First-principles data

## Sc2MgGa3 in No. 69
r2SCAN results
avg. Im ε_inter for λ from 800 to 2500 nm: 32

## MgTi5Mn4 in No. 123
r2SCAN results
avg. Im ε_inter for λ from 800 to 2500 nm: 43

## Ta5W5Mo2 in No. 12
r2SCAN results
avg. Im ε_inter for λ from 800 to 2500 nm: 42

## Y2MgIr4Ga3 in No. 115
r2SCAN results
avg. Im ε_inter for λ from 800 to 2500 nm: 30